a-In-Ti-O (In:Ti = 5:1) containing an H_i defect, mean over O sites whose first shell is 2 In + 2 Ti | r²SCAN (remark: a learned potential made the glass; not checked against measurements) | E − ⟨E⟩ over O sites at q = +1 0.11 eV
interstitial H in amorphous In-Al-Zn oxide (In:Al:Zn = 3:1:2), mean over O sites bonded to 1 In + 2 Al | r²SCAN (remark: a learned potential made the glass; not checked against measurements) | E − ⟨E⟩ over O sites at q = +1 0.26 eV
interstitial H in amorphous In-Si-Zn-O with an In:Si:Zn atomic ratio of 3:1:2, avg. over O sites with 1 O–In, 1 O–Si and 1 O–Zn bonds | r²SCAN (remark: a learned potential made the glass; not checked against measurements) | E − ⟨E⟩ over O sites at q = +1 0.26 eV
interstitial H in amorphous In-Ga-Sn-O with an In:Ga:Sn atomic ratio of 4:1:1, avg. over O sites with 2 O–In, 1 O–Ga and 1 O–Sn bonds | r²SCAN (remark: a learned potential made the glass; not checked against measurements) | E − ⟨E⟩ over O sites at q = +1 0.32 eV
a-In-Si-O (In:Si = 14:1) containing an H_i defect, mean over O sites whose first shell is 2 In + 1 Si | r²SCAN (remark: a learned potential made the glass; not checked against measurements) | E − ⟨E⟩ over O sites at q = +1 0.35 eV